Calculated properties

1. Sc4InN5 (R-3m): GGA-PBEsol elastic stiffness constant C13 100.8 GPa, elastic stiffness constant C33 407.2 GPa, elastic stiffness constant C44 121.1 GPa, ν_H 0.225, longitudinal acoustic velocity (polycrystalline average) 8.610 km s⁻¹, transverse wave speed c_T in a polycrystalline solid 5.130 km s⁻¹
2. Pb3Si (P-4m2): r²SCAN density of states within about 0.2 eV of the Fermi energy 0.224 states/eV per atom, mean Fermi speed 6.674 10⁵ m/s
3. HfZr3Au6In6 (I-42m), -1.6% biaxial strain in the (001) plane: PET-OMat-S (machine-learned potential) average volume per atom 20 Å³/atom
4. TaCu (C2/m), -0.5% strain applied along the [100] axis: PET-OMat-S (machine-learned potential) average volume per atom 15 Å³/atom
5. Sn2SiGe3 (P3m1): DFT-LDA average volume per atom 25 Å³/atom
6. Sr2ZrTiO6 (P4/mmm): GGA-PBE (remark: doubtful: it includes the strain energy of another functional's geometry) heat of formation -3.2 eV/atom
7. TaNb2VO10 (Amm2): optB88-vdW (remark: doubtful) directionally averaged hole effective mass (harmonic mean) 2.530 m₀
8. rhombohedral antimony(III) selenide: PET-OMat-S+D3(BJ) (machine-learned potential) elastic stiffness constant C44 24.03 GPa, ν_H 0.289